compound, case, functional, remark, result
the gas-phase dissociation HOF → OH + F, -, PBE0-D3(BJ)//ωB97X-D3(BJ), not checked against measurements, bond dissociation energy at 0 K 1.94 eV
"fluorinated α-Al2O3(0001), θ(F) = 15.3 nm⁻²", "ligand transfer F* + GeCl4 → Cl* + GeFCl3, which hands Cl to a top Al atom (originally bonded to 3 O and 3 F), surface unit cell of 1.37 nm²", RPBE//r2SCAN+rVV10, not checked against measurements, "adsorption energy before reaction (negative if bound) 0.16 eV; reaction energy (from the separated reactants to the separated products, in the surface's lowest form found) 1.39 eV"
clean TiN(100) surface, "reaction MoCl5 → MoCl5* (between the inhibitors) at a full inhibitor layer of methanethiol (bound by MeSH → CH3S* + ½ H2; 6.2 per nm²), 1.78 nm² surface unit cell", rev-vdW-DF2//r2SCAN+rVV10, "not checked against measurements; its electronic state is in doubt; the adsorbed precursor is ionized, so this holds only at about one per cell; the top may be a constrained point on the way into the layer", activation barrier (from the adsorbed state) 0.35 eV
hydroxylated rutile SnO2(110) with 4.7 terminal OH and 4.7 bridging OH per nm², "reaction O-H* + HfCl4 → O-HfCl3* + HCl (first ligand exchange), surface cell area 1.29 nm²", r2SCAN+rVV10, a more strongly bound state lies off this path; sensitive to the slab's thickness, zero-point correction to the activation barrier (from the adsorbed state) -0.06 eV; zero-point correction to the adsorption energy before reaction 0.02 eV
gas-phase dissociation AlMe2(OH2) → AlMe2 + H2O, -, ωB97M-V//ωB97X-D3(BJ), not checked against measurements, bond dissociation energy at 0 K 0.50 eV
4H-SiC, "nickel substitutional on silicon, h configuration on the Si sublattice, M(q = +1) = 1 μ_B, M(q = 0) = 2 μ_B", HISS, such values missed their lab check, "relaxation energy (charge +1, from the geometry of charge 0) 0.29 eV; Huang Rhys factor (charge +1, from the geometry of charge 0) 4.7; effective phonon energy (charge +1, along the +1/0 configuration coordinate) 51 meV; relaxation energy (charge 0, from the geometry of charge +1) 0.33 eV; Huang Rhys factor (charge 0, from the geometry of charge +1) 5.1; effective phonon energy (charge 0, along the +1/0 configuration coordinate) 55 meV"
single nickel adatom on a bare AlN(10-10) surface, -, transition-state theory on r2SCAN+rVV10, this method missed its lab check on barriers; assumes that the spin changes freely along the path; functionals disagree on its spin, rate per path of hopping in the easiest direction (25 °C) 1.8e+07 s⁻¹; rate per path of hopping in the easiest direction (100 °C) 2.1e+08 s⁻¹; rate per path of hopping in the easiest direction (250 °C) 3.6e+09 s⁻¹; rate per path of hopping in the easiest direction (400 °C) 1.7e+10 s⁻¹
thermal ALD cycle CoCl2 → purge → AlI3 → purge → H2 → purge for CoAl on the Al/Co-terminated (110) surface of CoAl, "doses: 10 Pa for 2 s then 100 Pa for 10 s then 100 Pa for 10 s, with 5 s purges", a mean-field microkinetic model on rev-vdW-DF2 (worse than guessing on published processes), "this model missed its lab check; growth from the precursor alone may be false; saturation is unsure, as dense layers rebuild the surface; by-products leave only because the model's crowding weakens their binding; unlimited, CVD-like growth from an endless supply of gas, off the film's composition; the amount may depend on the film's assumed reach", net Al growth per cycle (400 °C) 8.0 atoms/nm²; net Co growth per cycle (400 °C) 22 atoms/nm²
SiH2Cl2 on β-Ga2O3(010) with a fluorinated surface of 2.9 terminal and 8.7 bridging F per nm², "coverage 0.73 per nm², reacted: split into SiH2FCl (with F from the surface, unbound) and Cl (on Ga), 1 Si-Cl bond opened", rev-vdW-DF2//r2SCAN+rVV10, "not checked against measurements; the surface is metastable, as it has a lower form; other products may be lower", reactive adsorption energy from the gas (negative if exothermic) -0.96 eV
gaseous B(allyl)Me2, name: (allyl)dimethylborane, ωB97M-V without VV10//ωB97X-D3(BJ), -, dipole moment 0.59 D
clean (110) surface of tungsten, "reaction Hf(NMe2)4 → Hf(NMe2)3* + NMe2* (Hf(NMe2)4 = tetrakis(dimethylamido)hafnium) at a full inhibitor layer of acetic acid (bound by AcOH → C2H3O2* + ½ H2; 7.4 per nm²), less one molecule per cell,, 1.48 nm² surface unit cell, gas-phase pressure of 10 Pa", transition-state theory on optB88-vdW//r2SCAN+rVV10, "not checked against measurements; from a constrained structure, not a true saddle; the inhibitors move aside, over an unknown barrier; with estimated vibrations", log10 of the rate constant of the reaction from the adsorbed state in s⁻¹ (250 °C) -30.6
reaction Ti(CH3CH(CH3)O)2* → Ti(CH3CH(CH3)O)(CH3C(CH3)O)* + H* on Si-terminated C49-TiSi2(021) (axes a < c < b), -, harmonic transition-state theory on r2SCAN+rVV10//rev-vdW-DF2, "the same calculation in rev-vdW-DF2 missed its lab check on barriers; the surface itself rearranges; the barrier may be too low, as DFT didn't follow the whole path; the saddle is mainly another motion than the bond's breaking", "log10 of the forward rate constant in s⁻¹ (200 °C) 0.8; log10 of the forward rate constant in s⁻¹ (300 °C) 2.8; log10 of the forward rate constant in s⁻¹ (400 °C) 4.2; log10 of the backward rate constant in s⁻¹ (300 °C, per site at unit coverages) -2.4"